Formula; Symmetry; Case; Functional; Remark; Surface energy σ [J m-2]; experimental value
(100)-oriented YCuOSe surface; P4/nmm; 5.8 Å film; mBEEF; doubtful: it includes the strain energy of another functional's geometry; 0.86; -
B19 TiPt; Pmma; (110) surface, 7.1 Å film; DFT-PBEsol; -; 2.12; -
(112̄0)-oriented InGeGaTe₃ surface; P3m1; 8.4 Å film; DFT-r2SCAN; doubtful: it includes the strain energy of another functional's geometry; 0.14; -
rubidium lithium indium chloride RbLi₂InCl₆; R3̄; (112̄0) slab, 6.4 Å film; HSEsol+SOC; doubtful: it includes the strain energy of another functional's geometry; 0.18; -
(0001)-oriented intermetallic Cu₅Al₂ surface; R3̄m; 14.3 Å film; DFT-PBEsol; -; 1.67; -
(101)-oriented intermetallic Ba₅Mg₄In₄ surface; C2/m; 4.7 Å film; DFT-PBEsol; -; 0.56; -
potassium silver selenide KAgSe; P4/nmm; (100) slab, 13.3 Å film; r2SCAN+D3(BJ)-ATM; -; 0.51; -
CeCoSb2; P4/nmm; (100) surface, 4.3 Å film; DFT-PBEsol; -; 0.86; -
(112̄0)-oriented intermetallic BaCuZn₂ surface; R3̄m; 6.4 Å film; DFT-r2SCAN; -; 0.77; -
lutetium copper cobalt phosphide LuCuCoP₂; I4̄m2; (100) slab, 7.5 Å film; MACE-MPA-0 (machine-learned potential); -; 1.30; -
(001)-oriented intermetallic Ru₂Ni surface; Cmcm; 4.2 Å film; PET-OMat-S (machine-learned potential); -; 2.25; -
(100)-oriented intermetallic MgAuCu₂ surface; I4/mmm; 3.9 Å film; HSEsol+SOC; doubtful: it includes the strain energy of another functional's geometry; 1.33; -
(001)-oriented intermetallic V₄Pd₅ surface; I4/mmm; 5.5 Å film; MEAM (force field); -; 2.33; -
(100)-oriented intermetallic Sc₃Pt₂Al surface; Immm; 3.5 Å film; DFT-PBEsol; -; 1.47; -
(010)-oriented intermetallic PdNi₃ surface; C2/m; 6.4 Å film; DFT-PBEsol; -; 2.34; -
TaW; P-1; (010) surface, 10.5 Å film; DFT-HSE06; doubtful: it includes the strain energy of another functional's geometry; 3.57; -
TiPdSi; Pnma; (010) surface, 7.5 Å film; PET-OMAD-S+D3(BJ) (machine-learned potential); -; 3.24; -
(001)-oriented In₂HfCl₂Br₄ surface; C2/m; 6.0 Å film; vdW-DF-cx; doubtful: it includes the strain energy of another functional's geometry; 0.13; -
(101̄1)-oriented intermetallic Ir₄Rh surface; R3̄m; 9.3 Å film; r2SCAN+SOC; doubtful: it includes the strain energy of another functional's geometry; 2.97; -
Au; R-3m; (0001) surface, 4.8 Å film; DFT-HSE06; doubtful: it includes the strain energy of another functional's geometry; 0.74; Au (Fm-3m): mean surface energy 1.4 J/m² (solid-vapor)
(100)-oriented intermetallic Pt₈PdAl₂ surface; C2/m; 13.3 Å film; r2SCAN+SOC; -; 2.02; -
Sc6RuGa2; P-62m; (10-10) surface, 19.8 Å film; BEEF-vdW; doubtful: it includes the strain energy of another functional's geometry; 1.29; -
CoPtNi2Al4; P4mm; (110) surface, 8.1 Å film; DFT-r2SCAN; -; 1.68; -
(001)-oriented MnSbSe₂Br surface; Pnma; 12.7 Å film; DFT (LDA); "not the ground state; doubtful: it includes the strain energy of another functional's geometry"; 0.37; -
Cs2RbFeF6; Fm-3m; (110) surface, 13.0 Å film; r2SCAN+rVV10; -; 0.42; -
(010)-oriented RhAsS surface; Pca2₁; 17.3 Å film; DFT-r2SCAN; -; 1.51; -
titanium niobium germanide Ti₂NbGe₂; P4/mbm; (100) slab, 6.8 Å film; r2SCAN+D3(BJ); -; 2.80; -
MgInAl; P4/nmm; (100) surface, 9.3 Å film; DFT-r2SCAN; -; 0.61; -
(001)-oriented intermetallic WRu₂ surface; I4₁/amd; 5.9 Å film; MACE-MPA-0 (machine-learned potential); -; 3.05; -
(010)-oriented CaAg₂GeF₈ surface; Cmmm; 3.8 Å film; DFT-HSE06; -; 0.06; -
hafnium tungsten oxide HfWO₄; I4₁md; (100) slab, 10.2 Å film; DFT-r2SCAN; -; 1.16; -
Ga2SeTe2; Cc; (010) surface, 14.0 Å film; DFT (LDA); doubtful: it includes the strain energy of another functional's geometry; 0.50; -